Simulation summary

Fe2MoB4 (Immm, #71) was studied in DFT-LDA, where its net spin moment equals 0.20 μ_B/atom.

Within PBE+D3(BJ), TiZr2SSe5 (Cm, #8) (under an applied pressure of 2 GPa) is found to have a volume per atom of 21.6 Å3/atom.

Co5Ir (Amm2, #38) (-1% equibiaxial strain in (100)) was studied in DFT (PBE), where its volume per atom equals 11.4 Å3/atom.

Within DFT (PBE), IrRhO4 (Cmmm, #65) (-1% equibiaxial strain in (100)) is found to have an electronic density of states near the Fermi level (within about 0.2 eV) of 0.542 states/eV per atom, a strain energy per atom of 4.458 meV atom⁻¹ and a mean biaxial stress (tension positive) of -6.408 GPa.

Within DFT (PBEsol), AuLi3Br4 (I4/mmm, #139) is found to have a computed band gap of 0.00 eV.

Within rev-vdW-DF2, V2SeTe3 (P3m1) is found to have a net spin moment of 0.29 μ_B/atom.

NiMn3N (P-4m2, #115) was studied in DFT (PBEsol), where its electronic density of states near the Fermi level (within about 0.4 eV) equals 0.848 states/eV per atom and its highest spin moment of any atom equals 2.804 μ_B.

Within PBE+D3(BJ), CdSb2 (Pna21) (remark: doubtful: it includes the strain energy of another functional's geometry) is found to have a ΔHf of 0.11 eV/atom.

Within DFT (PBEsol), cubic perovskite MnRbF3 (-3% equibiaxial strain in (001)) is found to have a net spin moment of 0.00 μ_B/atom.

Hf2SnBaO6 (Pmm2, #25) (-0.8% equibiaxial strain in (001)) was studied in GLLB-SC, where its computed band gap equals 5.23 eV.

Within DFT (PBEsol), Ti2PbBaO6 (Pmm2, #25) is found to have a ΔHf of -2.82 eV/atom.

VY2B2 (P42/mnm, #136) was studied in DFT (PBE), where its volume per atom equals 18.0 Å3/atom.

Within DFT (PBE), Ca2PbHfO6 (I4/m) is found to have a me* of 0.41 m₀.

As measured, Sn (white tin (tetragonal), I41/amd) has a density of 7.31 g/cm³. BC8 Sn was studied in DFT (PBEsol), where its mass density equals 6.269 g cm⁻³, its average nearest-neighbor distance equals 2.853 Å, its cell parameter a equals 7.953 Å and its minimum distance from Sn to any other atom equals 2.853 Å.

Within DFT (PBE), HfZrVN3 (Imm2) (+1% biaxial strain in the (001) plane) is found to have an electronic density of states near the Fermi level (within about 0.2 eV) of 0.420 states/eV per atom, a spin polarization near EF of 24.09 % and a highest spin moment of any atom of 1.464 μ_B.

Within TPSS, ordered Si0.5Sn0.5 (P63mc, #186) (+0.5% equibiaxial strain in (0001)) (remark: without LO-TO splitting) is found to have an ω_max(Γ) of 338 cm^-1.

Cd2Mn2SeTe3 (Cm) (+1.5% biaxial strain in the (001) plane) was studied in DFT (PBEsol), where its net spin moment equals 1.25 μ_B/atom.

ordered Sn0.25Ge0.625Si0.125 (R3m, #160) was studied in GFN1-xTB (tight binding), where its volume per atom equals 26.0 Å3/atom.

Within PBE+D3(BJ), NbMo2ReS8 (P3m1) is found to have an electronic density of states near the Fermi level (within about 0.4 eV) of 0.372 states/eV per atom and a spin polarization near EF of 11.57 %.

Within DFT (PBEsol), RuPdTi2Si4 (Pm, #6) (under an applied pressure of 3 GPa) is found to have a volume per atom of 13.8 Å3/atom.

Within DFT (PBEsol), InTaScC (P-6m2, #187) is found to have a ΔHf of -0.62 eV/atom.

Within DFT (PBE), Sn2Fe3Mn3 (P-6m2, #187) (-3% equibiaxial strain in (0001)) is found to have a volume per atom of 13.3 Å3/atom.

CrCuO2 (C2/m, #12) (under an applied pressure of 20 GPa) was studied in DFT (PBEsol), where its longest Cu–neighbour distance in the first coordination sphere equals 1.804 Å and its volume strain εV equals -11.37 %.

Within DFT-LDA, ordered Hg0.5Zn0.5S (Cm, #8) (-3% [010] uniaxial strain) is found to have a computed band gap of 0.48 eV.